Calculated properties

formula; symmetry; functional; computed E_g^dir [eV]; hole eff. mass (directional harmonic avg.) [m0]; polycrystalline shear modulus in the Voigt-Reuss-Hill approximation [GPa]; modulus of elasticity (Hill average) [GPa]; Poisson's ratio (Voigt–Reuss–Hill average); v_L (polycrystal) [km s⁻¹]
RbHSe; P2₁/m, no. 11; DFT-HSE06; 3.604; 0.965; 4.53; 11.92; 0.316; 2.354